First-principles data

PBE run on ordered Ta₀.₅Nb₀.₅C(112̄0) surface (space group P6̄m2, #187), 7.4-Å-thick slab finished: mean distance to the nearest neighbour = 2.086 Å, distance between the film's outermost nuclei = 6.013 Å, shortest distance between two atoms = 2.025 Å
optB88-vdW run on Ga2PSb (space group R-3m) finished: density of states within about 0.2 eV of the Fermi level = 0.447 states/eV per atom, mean Fermi velocity = 9.015 10⁵ m/s
PBE+D3(BJ) run on SnGeSe₂S₂ (space group C2, #5) finished: volume = 26.6 Å³/atom
PBEsol run on 3R-CaSi2 (space group R-3m), neutral Ca vacancy, 48-atom cell, Si-rich finished: formation energy = 1.38 eV